{"formula": "KTlCl4", "sg": "I4_1/a", "xc": "r2SCAN+rVV10", "density [g/cc]": 3.62, "decomposition energy ΔEd (compound minus competing phases) [meV/atom]": -5, "cohesive energy [eV atom⁻¹]": 2.82}
{"formula": "Ga3BN4", "sg": "Pmn2_1", "xc": "r2SCAN", "density [g/cc]": 5.88, "decomposition energy ΔEd (compound minus competing phases) [meV/atom]": 140, "cohesive energy [eV atom⁻¹]": 4.93}
{"formula": "Sr3Pt4As4", "sg": "Pmmm", "xc": "r2SCAN", "density [g/cc]": 9.39, "decomposition energy ΔEd (compound minus competing phases) [meV/atom]": 40, "cohesive energy [eV atom⁻¹]": 4.60, "DOS(EF) [per eV per atom]": 0.41}
{"formula": "ScRh6P4", "sg": "P-6", "xc": "r2SCAN+rVV10", "density [g/cc]": 8.56, "decomposition energy ΔEd (compound minus competing phases) [meV/atom]": 38, "cohesive energy [eV atom⁻¹]": 5.81, "DOS(EF) [per eV per atom]": 0.41}
{"formula": "RbNaCoO3", "sg": "C2/c", "xc": "r2SCAN+U", "density [g/cc]": 4.24, "decomposition energy ΔEd (compound minus competing phases) [meV/atom]": 47}
{"formula": "Cu2Sb-type MnAlGe", "sg": "P4/nmm", "xc": "r2SCAN+rVV10", "density [g/cc]": 5.82, "decomposition energy ΔEd (compound minus competing phases) [meV/atom]": 0, "cohesive energy [eV atom⁻¹]": 3.97, "DOS(EF) [per eV per atom]": 0.30, "experimental value": "density = 5.65 g/cm³ (tetragonal)"}
{"formula": "Cu2ZnGeTe3Se", "sg": "Cm", "xc": "r2SCAN+rVV10", "density [g/cc]": 5.95, "decomposition energy ΔEd (compound minus competing phases) [meV/atom]": 44, "cohesive energy [eV atom⁻¹]": 3.27, "DOS(EF) [per eV per atom]": 0.02}
{"formula": "Rb2BaNb2O7", "sg": "Fmm2", "xc": "r2SCAN", "density [g/cc]": 5.39, "decomposition energy ΔEd (compound minus competing phases) [meV/atom]": -32, "cohesive energy [eV atom⁻¹]": 5.86}
{"formula": "LaYO3", "sg": "P3m1", "xc": "r2SCAN", "density [g/cc]": 6.10, "decomposition energy ΔEd (compound minus competing phases) [meV/atom]": 58, "cohesive energy [eV atom⁻¹]": 7.03}
{"formula": "HfZrN2", "sg": "R-3m", "xc": "r2SCAN", "density [g/cc]": 10.44, "cohesive energy [eV atom⁻¹]": 7.33, "DOS(EF) [per eV per atom]": 0.31}
{"formula": "InZr2Te4", "sg": "C2/m", "xc": "r2SCAN", "density [g/cc]": 5.63, "decomposition energy ΔEd (compound minus competing phases) [meV/atom]": 34, "cohesive energy [eV atom⁻¹]": 4.15, "DOS(EF) [per eV per atom]": 0.39}
{"formula": "Hf4S", "sg": "P2/c", "xc": "r2SCAN", "density [g/cc]": 11.72, "decomposition energy ΔEd (compound minus competing phases) [meV/atom]": 77, "cohesive energy [eV atom⁻¹]": 6.31, "DOS(EF) [per eV per atom]": 0.52}
{"formula": "TlFeBr3", "sg": "Pnma", "xc": "r2SCAN+rVV10", "density [g/cc]": 6.09, "decomposition energy ΔEd (compound minus competing phases) [meV/atom]": -24, "cohesive energy [eV atom⁻¹]": 3.15}
{"formula": "Sr2RhO4", "sg": "I4/mmm", "xc": "r2SCAN", "density [g/cc]": 5.94, "decomposition energy ΔEd (compound minus competing phases) [meV/atom]": 13, "cohesive energy [eV atom⁻¹]": 5.10, "DOS(EF) [per eV per atom]": 0.29}
{"formula": "K2Ti4O9", "sg": "C2/m", "xc": "r2SCAN", "density [g/cc]": 3.44, "decomposition energy ΔEd (compound minus competing phases) [meV/atom]": 0, "cohesive energy [eV atom⁻¹]": 6.18}
{"formula": "Ca2HgCdSe4", "sg": "I-42m", "xc": "r2SCAN+rVV10", "density [g/cc]": 4.64, "decomposition energy ΔEd (compound minus competing phases) [meV/atom]": 217, "cohesive energy [eV atom⁻¹]": 3.35}
{"formula": "TbCu2In", "sg": "Fm-3m", "xc": "r2SCAN", "density [g/cc]": 9.29, "decomposition energy ΔEd (compound minus competing phases) [meV/atom]": 29, "DOS(EF) [per eV per atom]": 0.32}
{"formula": "SnC2O4", "sg": "C2/c", "xc": "r2SCAN+rVV10", "density [g/cc]": 3.68, "decomposition energy ΔEd (compound minus competing phases) [meV/atom]": 170, "cohesive energy [eV atom⁻¹]": 5.59}
{"formula": "SrBiSe2F", "sg": "P4/nmm", "xc": "r2SCAN+rVV10", "density [g/cc]": 6.32, "decomposition energy ΔEd (compound minus competing phases) [meV/atom]": 7, "cohesive energy [eV atom⁻¹]": 4.13}
{"formula": "SmAgSe2", "sg": "P-42_1m", "xc": "r2SCAN", "density [g/cc]": 6.70, "decomposition energy ΔEd (compound minus competing phases) [meV/atom]": -6}
{"formula": "K2Si2S5", "sg": "C2/c", "xc": "r2SCAN+rVV10", "density [g/cc]": 2.14, "decomposition energy ΔEd (compound minus competing phases) [meV/atom]": -43, "cohesive energy [eV atom⁻¹]": 4.15}
{"formula": "MgPd4Pt", "sg": "Cmmm", "xc": "r2SCAN", "density [g/cc]": 11.86, "decomposition energy ΔEd (compound minus competing phases) [meV/atom]": 3, "cohesive energy [eV atom⁻¹]": 4.33, "DOS(EF) [per eV per atom]": 1.06}
{"formula": "LaPtIn4", "sg": "Cmcm", "xc": "r2SCAN", "density [g/cc]": 9.10, "decomposition energy ΔEd (compound minus competing phases) [meV/atom]": -17, "cohesive energy [eV atom⁻¹]": 3.90, "DOS(EF) [per eV per atom]": 0.31}
{"formula": "SrZnBi2", "sg": "Cmcm", "xc": "r2SCAN+rVV10", "density [g/cc]": 8.21, "decomposition energy ΔEd (compound minus competing phases) [meV/atom]": 180, "cohesive energy [eV atom⁻¹]": 2.56, "DOS(EF) [per eV per atom]": 0.42}